Calculated properties

Calculations on Mg-doped Σ5 (001) twist grain boundary in fcc Cu (one solute atom per 0.64 nm²) with DFT-r2SCAN (remark: not checked against measurements) yield an E(solute at its most stable site on either fracture surface) − E(solute on a substitutional site in bulk Cu) of -0.81 eV.